Within r2SCAN meta-GGA, Pu2O2S in P-3m1 is found to have an electron DOS mass mde of 4.9 mₑ, a NC (300 K) of 2.8e+20 per cm³, a splitting between the lowest CB and the next like-spin CB of 0.05 eV, an effective mass of holes of 3.3 mₑ, a hole density-of-states effective mass of 3.6 mₑ and an effective valence band density of states (300 K) of 1.7e+20 per cm³.

Within r2SCAN+rVV10, C12H13ClN2O4 in P2_1 is found to have an electron DOS mass mde of 5.1 mₑ, a NC (300 K) of 2.9e+20 per cm³, a gap to the next-higher conduction band of 0.00 eV, an effective mass of holes of 3.5 mₑ, a hole density-of-states effective mass of 5.5 mₑ and an effective valence band density of states (300 K) of 3.3e+20 per cm³.